Computed values

## Li2ZnGeTe2Se2 (space group P1)
HSE06 results
calculated bandgap energy: 2.2 eV

## RuAl5 (space group P4/mmm)
LDA results
calculated bandgap energy: 0.0 eV

## Ga3In2P4Sb (space group Imm2), at the lattice parameters of Ga3In2As4Sb
r2SCAN results
remark: doubtful: the gap is so narrow that the bands may be crossed or inverted
calculated bandgap energy: 0.0 eV

## Zr2RhAu (space group P4/mmm)
HSE06 results
calculated bandgap energy: 0.0 eV

## aluminium tetraoxycarbide (Al4CO4) (space group Cmc21)
HSE06 results
calculated bandgap energy: 5.2 eV

## Sc2ZnGeN4 (space group I-4)
AM05 results
calculated bandgap energy: 2.7 eV

## chalcopyrite zinc silicon diarsenide
HSE06 results
calculated bandgap energy: 1.8 eV
lab value: band gap 1.7 eV (chalcopyrite, 300 K, direct)

## Cs3Ag2Cl2Br3 (space group I4/mmm), +2% uniaxial strain along [110]
DD-r2SCANH+SOC results
calculated bandgap energy: 5.4 eV